| Crystal | Space group | Functional | Average bond length from Ta to its 6 closest atoms [Å] |
|---|---|---|---|
| Ta3WO8 | C2/m | DFT-r2SCAN | 2.048 |
| Ta2TiVSe8 | C2/m | DFT-PBEsol | 2.550 |
| NbTa3O8 | P2/m | DFT-PBE | 2.057 |